{"compound": "amorphous InGaZnO4", "system": "O atom (neighbours Ga at 1.85 Å (which has 4 O), Ga at 1.89 Å (4 O), In at 2.03 Å (4 O); 2.65 Å from the defect) at an O vacancy (charge +1; the missing O was bonded to 1 In and 2 Ga; nearest metals Ga at 2.2 Å, In at 2.3 Å, Ga at 2.9 Å, In at 2.9 Å and Zn at 3.6 Å)", "method": "HSE06 on r2SCAN geometries", "remark": "a learned potential made the glass; this form is never the stable one in HSE06", "s contribution to the local spin moment in the PAW sphere [electrons]": 0.010, "p contribution to the atom's net spin in its projector augmented-wave (PAW) sphere [electrons]": 0.051}